formula, case, method, normal translational energy of HfF3 at t = 92.49 fs [eV], normal translational energy of HfF3 at t = 109.76 fs [eV], normal translational energy of HfF3 at t = 129.3 fs [eV], normal translational energy of HfF3 at t = 148.64 fs [eV], normal translational energy of HfF3 at t = 173.13 fs [eV], normal translational energy of HfF3 at t = 197.13 fs [eV]
"reconstructed clean m-HfO2(001) surface, subsequently with O exchanged for 2 F (2.8 per nm²)", "recoil ejection of HfF3 from the surface, outward-normal kick to the whole HfF3 group incl. shared ligands, 4 Hf-O and 3 F-Hf bonds to the surface, Hf 1.60 Å below the highest atom, 1.06 nm² cell, 0 K, one trajectory, 30.52 eV recoil", r2SCAN molecular dynamics, 10.34, 9.14, 7.83, 6.52, 5.07, 4.01